DFT results

crystal; symmetry; case; functional; remark; net spin moment [Bohr magnetons per atom]; measured
(110) Mn2FeGe surface; F-43m; 4.0 Å thick; HSE06; -; 2.72; -
Co3Ni; Pmmn; (100) surface, 7.9 Å film; PBEsol; -; 1.44; -
VSn3S3Se5; Pm; 2D form, layer count 1; HSEsol; -; 0.08; -
MnNiCu2; I4/mmm; -; HSE12s; -; 1.24; -
(100) TiVO4 surface; Pmma; 7.6 Å thick; r2SCAN+D3(BJ)-ATM; -; 0.17; -
Sc2Co3Cu4; Fmmm; -; BEEF-vdW; -; 0.33; -
KSmS2; R-3m; -; LDA+U; -; 1.25; -
Ru2Co5; -; (0001) film, about 14 Å thick ({111} on the underlying cubic axes); MS1; -; 1.30; -
(010) LiMnF4 surface; P21/c; 4.6 Å thick; r2SCAN+rVV10; -; 0.67; -
CrSb3S8; R-3m; 2D form, layer count 1; vdW-DF-C09; -; 0.09; -
(0001) D019 Co3Pt surface; P63/mmc; 8.2 Å thick; PBEsol; -; 1.45; -
EuFeO3; Pnma; -; PBEsol; not the ground state; 1.90; saturation moment per atom = 0.008 μB (orthoferrite, in a saturating field, weak ferromagnetic moment of canted antiferromagnet)
tolbachite (CuCl2); C2/m; 2D form, 2 monolayers; rev-vdW-DF2; -; 0.31; -
(010) Nb2TiVO8 surface; Cmmm; 10.0 Å thick; r²SCAN; doubtful: the cells may differ in a second way, such as a distortion that only some of them made, so their differences needn't come from the stated change; 0.19; -
MnFe2Ni3; P4/mmm; -; SCAN+rVV10; -; 1.81; -
(11-20) Pt3Ni4 surface; R-3m; 5.3 Å thick; r²SCAN; -; 0.58; -
(001) Ba2VO4 surface; I4/mmm; 19.9 Å thick; PBEsol; -; 0.11; -
(100) Sc4Ru3Fe surface; I4/mmm; 8.9 Å thick; r²SCAN; -; 0.46; -
(100) U2Ir2Sn surface; P4/mbm; 3.8 Å thick; PBEsol+SOC; -; 0.58; -
(0001) Ti2Pd2Sn surface; R-3m; 14.2 Å thick; vdW-DF; -; 0.18; -
IrCo2Ni; P-6m2; -; r²SCAN; -; 1.31; -
(101) Ru2CoAl2 surface; I4/mmm; 9.0 Å thick; PBEsol; -; 0.44; -
Pu2ZnGa3; R-3m; -; HSE06; -; 1.78; -
FePt3Ga; C2/c; -; HSEsol; -; 0.84; -